Computed values

## Ni₂SbSe₂ [P6₃/mmc, #194]
r²SCAN+rVV10 results
wavelength (dip in reflectance): 720 nm
reflectance (dip in reflectance): 46 %

## Mg₂CuAu₄In [R3̄m, #166]
r2SCAN results
wavelength (dip in reflectance): 690 nm
reflectance (dip in reflectance): 72 %

## Ag₅ZnGa [P4/mmm, #123]
r2SCAN results
wavelength (dip in reflectance): 400 nm
reflectance (dip in reflectance): 43 %

## PdCuAuIn [F4̄3m, #216]
r2SCAN results
wavelength (dip in reflectance): 420 nm
reflectance (dip in reflectance): 26 %

## Sr₃PdAl₃Si₂ [P6̄2m, #189]
r2SCAN results
wavelength (dip in reflectance): 440 nm
reflectance (dip in reflectance): 46 %

## Pt₂AuZn₅ [I4/mmm, #139]
r2SCAN results
wavelength (dip in reflectance): 420 nm
reflectance (dip in reflectance): 41 %

## Hf₃NiRh₂Al₃ [P6̄2m, #189]
r2SCAN results
wavelength (dip in reflectance): 600 nm
reflectance (dip in reflectance): 50 %

## SrRuIrSi2 [I-4m2]
r2SCAN results
wavelength (dip in reflectance): 460 nm
reflectance (dip in reflectance): 35 %

## YbOs₂Al₁₀ [Cmcm, #63]
r2SCAN results
wavelength (dip in reflectance): 740 nm
reflectance (dip in reflectance): 51 %

## Sc2Pd3Ga [P-3m1]
r2SCAN results
wavelength (dip in reflectance): 460 nm
reflectance (dip in reflectance): 30 %

## SrCo2AsP [I4mm]
r2SCAN results
wavelength (dip in reflectance): 410 nm
reflectance (dip in reflectance): 30 %

## CaTa₂Rh₃ [P4/mmm, #123]
r2SCAN results
wavelength (dip in reflectance): 470 nm
reflectance (dip in reflectance): 42 %